Calculated properties

| compound | symmetry | functional | result |
|---|---|---|---|
| tetragonal TiWN2 | P4/mmm, no. 123 | r²SCAN | current spin polarisation (positive for majority spin) 0.00 %; minimum plasma frequency over all directions 8.30 eV; intraband plasma frequency maximised over crystal directions 8.86 eV; bulk resistivity times mean free path, ρ_0λ 5.0 10⁻¹⁶ Ω m²; resistivity–mean free path product along the most favorable axis 4.8 10⁻¹⁶ Ω m²; (ρλ)_max (worst axis) 5.4 10⁻¹⁶ Ω m² |
| SrRhBi | Pnma | r²SCAN | current spin polarisation (positive for majority spin) 0.00 %; minimum plasma frequency over all directions 2.70 eV; intraband plasma frequency maximised over crystal directions 3.65 eV; bulk resistivity times mean free path, ρ_0λ 21.2 10⁻¹⁶ Ω m²; resistivity–mean free path product along the most favorable axis 16.5 10⁻¹⁶ Ω m²; (ρλ)_max (worst axis) 26.9 10⁻¹⁶ Ω m² |
| Ni3PtAl4 | P4/mmm | r²SCAN | current spin polarisation (positive for majority spin) 0.00 %; minimum plasma frequency over all directions 6.12 eV; intraband plasma frequency maximised over crystal directions 6.55 eV; bulk resistivity times mean free path, ρ_0λ 8.7 10⁻¹⁶ Ω m²; resistivity–mean free path product along the most favorable axis 8.1 10⁻¹⁶ Ω m²; (ρλ)_max (worst axis) 10.2 10⁻¹⁶ Ω m² |
| rhombohedral Li3Sn4Se8 | R-3m, no. 166 | r²SCAN+rVV10 | current spin polarisation (positive for majority spin) 0.00 %; v_F (rms) 5.53 10⁵ m/s; minimum plasma frequency over all directions 2.82 eV; bulk resistivity times mean free path, ρ_0λ 27.6 10⁻¹⁶ Ω m²; resistivity–mean free path product along the most favorable axis 25.4 10⁻¹⁶ Ω m²; (ρλ)_max (worst axis) 33.3 10⁻¹⁶ Ω m² |
| tetragonal Y4SiS3 | I4/mmm, no. 139 | r²SCAN | current spin polarisation (positive for majority spin) 0.00 %; minimum plasma frequency over all directions 3.93 eV; intraband plasma frequency maximised over crystal directions 4.72 eV; bulk resistivity times mean free path, ρ_0λ 18.9 10⁻¹⁶ Ω m²; resistivity–mean free path product along the most favorable axis 17.2 10⁻¹⁶ Ω m²; (ρλ)_max (worst axis) 23.5 10⁻¹⁶ Ω m² |
| Sc2AsSe | R-3m | r²SCAN | current spin polarisation (positive for majority spin) 0.00 %; minimum plasma frequency over all directions 4.09 eV; intraband plasma frequency maximised over crystal directions 4.65 eV; bulk resistivity times mean free path, ρ_0λ 15.6 10⁻¹⁶ Ω m²; resistivity–mean free path product along the most favorable axis 14.6 10⁻¹⁶ Ω m²; (ρλ)_max (worst axis) 18.1 10⁻¹⁶ Ω m² |
| Ti2Ga3 | P4/m | r²SCAN | current spin polarisation (positive for majority spin) 0.00 %; minimum plasma frequency over all directions 2.93 eV; intraband plasma frequency maximised over crystal directions 3.88 eV; bulk resistivity times mean free path, ρ_0λ 15.8 10⁻¹⁶ Ω m²; resistivity–mean free path product along the most favorable axis 14.5 10⁻¹⁶ Ω m²; (ρλ)_max (worst axis) 19.4 10⁻¹⁶ Ω m² |
| monoclinic CaIn4 | C2/m, no. 12 | r²SCAN+rVV10 | current spin polarisation (positive for majority spin) 0.00 %; v_F (rms) 6.80 10⁵ m/s; minimum plasma frequency over all directions 2.88 eV; bulk resistivity times mean free path, ρ_0λ 29.1 10⁻¹⁶ Ω m²; resistivity–mean free path product along the most favorable axis 24.9 10⁻¹⁶ Ω m²; (ρλ)_max (worst axis) 39.7 10⁻¹⁶ Ω m² |
| BaCu2As2 | I4/mmm | r²SCAN+rVV10 | current spin polarisation (positive for majority spin) 0.00 %; v_F (rms) 5.38 10⁵ m/s; minimum plasma frequency over all directions 3.23 eV; bulk resistivity times mean free path, ρ_0λ 15.7 10⁻¹⁶ Ω m²; resistivity–mean free path product along the most favorable axis 13.2 10⁻¹⁶ Ω m²; (ρλ)_max (worst axis) 25.2 10⁻¹⁶ Ω m² |
| orthorhombic SrCu5P3 | Cmcm, no. 63 | r²SCAN | current spin polarisation (positive for majority spin) 0.00 %; minimum plasma frequency over all directions 2.21 eV; intraband plasma frequency maximised over crystal directions 4.32 eV; bulk resistivity times mean free path, ρ_0λ 19.9 10⁻¹⁶ Ω m²; resistivity–mean free path product along the most favorable axis 12.7 10⁻¹⁶ Ω m²; (ρλ)_max (worst axis) 41.7 10⁻¹⁶ Ω m² |
| tetragonal Ta2Si | I4/mcm, no. 140 | r²SCAN | current spin polarisation (positive for majority spin) 0.00 %; minimum plasma frequency over all directions 3.29 eV; intraband plasma frequency maximised over crystal directions 3.95 eV; bulk resistivity times mean free path, ρ_0λ 17.2 10⁻¹⁶ Ω m²; resistivity–mean free path product along the most favorable axis 14.9 10⁻¹⁶ Ω m²; (ρλ)_max (worst axis) 18.7 10⁻¹⁶ Ω m² |
| SrAl4 | I4/mmm | r²SCAN | current spin polarisation (positive for majority spin) 0.00 %; minimum plasma frequency over all directions 2.43 eV; intraband plasma frequency maximised over crystal directions 5.06 eV; bulk resistivity times mean free path, ρ_0λ 22.9 10⁻¹⁶ Ω m²; resistivity–mean free path product along the most favorable axis 17.6 10⁻¹⁶ Ω m²; (ρλ)_max (worst axis) 57.4 10⁻¹⁶ Ω m² |